Computed values

r2SCAN run on BaAu4Zn6 (P-6m2) finished: CIELAB lightness L* = 90, CIELAB a* (+ red, − green) = -1, CIE 1976 b* coordinate = 3, colour coordinate C* (CIELAB) = 3
r2SCAN run on Ba4RhO (Cmcm) finished: CIELAB lightness L* = 70, CIELAB a* (+ red, − green) = -3, CIE 1976 b* coordinate = -1, colour coordinate C* (CIELAB) = 3
r2SCAN run on Sc5Ir4Au (P4/mmm) finished: CIELAB lightness L* = 77, CIELAB a* (+ red, − green) = 5, CIE 1976 b* coordinate = 23, colour coordinate C* (CIELAB) = 23
r2SCAN run on Zr5NbC6 (C2/m) finished: CIELAB lightness L* = 70, CIELAB a* (+ red, − green) = 1, CIE 1976 b* coordinate = 0.00, colour coordinate C* (CIELAB) = 1
r2SCAN run on Sc5Mg2Hf (I4/mmm) finished: CIELAB lightness L* = 80, CIELAB a* (+ red, − green) = -1, CIE 1976 b* coordinate = 5, colour coordinate C* (CIELAB) = 5
r2SCAN run on HfPt2Au (P4/mmm) finished: CIELAB lightness L* = 77, CIELAB a* (+ red, − green) = -3, CIE 1976 b* coordinate = 2, colour coordinate C* (CIELAB) = 4
r2SCAN run on LaAgAu (Immm) finished: CIELAB lightness L* = 80, CIELAB a* (+ red, − green) = 0.00, CIE 1976 b* coordinate = 7, colour coordinate C* (CIELAB) = 7
r2SCAN run on GdZnAl (P63/mmc) finished: CIELAB lightness L* = 75, CIELAB a* (+ red, − green) = -1, CIE 1976 b* coordinate = 6, colour coordinate C* (CIELAB) = 6
r2SCAN run on YRh4B (P6/mmm) finished: CIELAB lightness L* = 82, CIELAB a* (+ red, − green) = 2, CIE 1976 b* coordinate = -2, colour coordinate C* (CIELAB) = 3
r2SCAN run on Ca3Ga3Ge2 (Cmcm) finished: CIELAB lightness L* = 76, CIELAB a* (+ red, − green) = -1, CIE 1976 b* coordinate = -1, colour coordinate C* (CIELAB) = 2
r2SCAN run on La3PdAg2 (Cmmm) finished: CIELAB lightness L* = 76, CIELAB a* (+ red, − green) = -10, CIE 1976 b* coordinate = 1, colour coordinate C* (CIELAB) = 10
r2SCAN run on Pd8Se2S (C2/m) finished: CIELAB lightness L* = 78, CIELAB a* (+ red, − green) = 1, CIE 1976 b* coordinate = 2, colour coordinate C* (CIELAB) = 2